Calculated properties

Calculations on Sc2Co3Al [R-3m, No. 166] with r2SCAN+rVV10 yield a volume of 14.5 Å3/atom. Calculations on BaAu [Pnma, No. 62] with r2SCAN+rVV10 yield an elongation of the equilibrium morphology of 1.06, a flatness of the equilibrium crystal habit of 1.03, a dominant facet family's share of the equilibrium crystal shape (ECS) area of 26 %, an average surface energy γ_avg of the Wulff particle of 0.642 J m-2, an energy of formation for a particle 5 nanometres in size of -0.591 eV per atom and a sphericity of the equilibrium crystal shape of 0.95. With DFT-r2SCAN, we obtain for V6CoPd [Pm-3, No. 200] a modulus of rigidity of 101 GPa and an E of 261 GPa. Calculations on Ca2CuZn2P3 [P6_3/mmc, No. 194] with derived from HSE06, and from the study of doping limits (r2SCAN+rVV10, against HSE06's band edges) yield a Fermi energy range ΔE_F between the two doping limits of 1.08 eV. Calculations on MgCr2O4 (magnesium chromite) [Fd-3m, No. 227] with r2SCAN+U+rVV10 yield a bulk modulus B_0 of 191 GPa. As measured, it has a bulk modulus of 189 GPa (spinel). With DFT-r2SCAN, we obtain for the SrRhPb(101) surface [Pnma, No. 62] a work function Φ of 2.70 eV. Calculations on the MgIn2SnAs4(103) surface [I-42m, No. 121] with r2SCAN+rVV10 yield a specific surface energy of 0.79 J m-2. Calculations on Bi2OS2 [P4/nmm, No. 129] with r2SCAN+D4 yield a volume of 21.8 Å3/atom. With r2SCAN+rVV10, we obtain for HgIn2S4 [Fd-3m] a modulus of rigidity of 22 GPa and an E of 61 GPa. Calculations on Zn3SeS2 [Cc] with DFT-HSE06 yield a computed bandgap of 3.05 eV. Calculations on LaInS3 [Pnma, No. 62] with DFT-r2SCAN yield a computed min. direct gap of 1.52 eV. Calculations on YNi3P2 [C2/m, No. 12] with DFT-r2SCAN yield a modulus of rigidity of 86 GPa and an E of 220 GPa.